Computed values

* titanium niobium nitride Ti₄NbN (space group No. 15): r²SCAN PDOS(EF) of titanium 3d orbitals per eV per atom of Ti 0.73, PDOS(EF) of niobium 4d orbitals per eV per atom of Nb 0.78, PDOS(EF) of nitrogen 2p orbitals per eV per atom of N 0.058
* intermetallic SrCa₂Zn₂Ga₂ (space group No. 166): r²SCAN reflectivity at 450 nm 46 %, reflectivity at 550 nm 62 %, reflectivity at 633 nm 64 %, reflectivity at 650 nm 63 %
* potassium mercury platinum oxide K₃Hg₂PtO₆ (space group No. 12): r²SCAN nearest-neighbour Pt–O distance 2.00 angstrom, nearest-neighbour Hg–O distance 2.34 angstrom, nearest-neighbour K–O distance 2.62 angstrom
* Y₂OSeF₂ (space group No. 176): r²SCAN average Bader volume per Y atom 12.8 Å3, average Bader volume per O atom 12.5 Å3, average Bader volume per Se atom 30.3 Å3, average Bader volume per F atom 12.9 Å3
* barium lanthanum manganese sulfide BaLaMn₂S₅ (space group No. 123): r²SCAN V/N 23 Å³/atom
* C₁₂H₁₁CuIN₃O (space group No. 2): r2SCAN+rVV10 average Bader charge of Cu 0.55 e, average Bader charge of C 0.35 e, average Bader charge of O -1.22 e, average Bader charge of N -1.32 e, average Bader charge of H 0.08 e, average Bader charge of I -0.52 e
* intermetallic La₃Sn₄ (space group No. 63): r²SCAN average Bader charge of La 1.39 e, average Bader charge of Sn -1.04 e
* Ru2TaIn (space group P4/mmm): r²SCAN ωp 2.17 eV, rms Fermi velocity ⟨v_F²⟩^(1/2) 5.79 ×10⁵ m/s, ρ·λ 63.4 ×10⁻¹⁶ Ω m², minimum unscreened plasma frequency 1.32 eV, maximum plasma frequency 3.26 eV, ρλ along the most favorable axis 30.9 ×10⁻¹⁶ Ω m²
* ThH₂S (space group No. 59): r²SCAN energy above the convex hull 0.0 meV per atom, atomisation energy per atom 4.67 eV atom⁻¹, crystal density 7.71 g/cm^3, formation energy per atom including spin-orbit coupling -1.276 eV atom⁻¹
* La4Si2O7S3 (space group I41/amd): r²SCAN rate of change of the band gap with pressure 14.9 meV/GPa, calculated band-gap deformation potential dE_g/d ln V -1.67 eV, calculated direct-gap volume deformation potential aV -1.68 eV, hydrostatic bulk modulus 113 GPa
* MgNiTi2O6 (space group R3): r2SCAN+U average Bader charge of Mg 1.77 e, average Bader charge of Ni 1.36 e, average Bader charge of Ti 2.35 e, average Bader charge of O -1.31 e
* Y2Cu2Se (space group R-3m): r²SCAN real part of the relative permittivity at 633 nm -5.0, imaginary permittivity ε″ at 633 nm 4.8
* intermetallic Mg₃Ag₄ (space group No. 148): r²SCAN interband contribution to ε2 at 0.5 eV 38, interband contribution to ε2 at 0.75 eV 18, interband contribution to ε2 at 1 eV 7.0, interband contribution to ε2 at 1.25 eV 4.1, interband contribution to ε2 at 1.5 eV 4.2, interband contribution to ε2 at 2 eV 7.2
* intermetallic ScZr₆Rh₂ (space group No. 12): r²SCAN modulus of elasticity in shear 45.7 GPa, elastic modulus (E) 119 GPa, Poisson's ratio ν 0.30, crystal density 7.15 g/cm^3, hydrostatic bulk modulus 99.8 GPa, universal elastic anisotropy (AU) 0.21
* intermetallic Y₂Pd₃Ga₅ (space group No. 72): r²SCAN calculated Eg 0.0 eV
* Mg2NiIn8 (space group P4/mmm): r²SCAN volume-normalized absorption cross section of a small nanosphere in water (400–700 nm) 6.4 μm²/μm³, volume-normalized absorption cross section of a small nanosphere in water (700–1350 nm) 1.7 μm²/μm³